First-principles data

Q: What does PET-OMat-S (machine-learned potential) give for HfPb5C3Ge3 (P3m1)?
A: The energy of formation is 0.9 eV per atom.

Task: estimate the SevenNet-l3i5 (machine-learned potential) result for GaAl3P2Sb2 (P-4m2).
Answer: energy of formation -0.3 eV per atom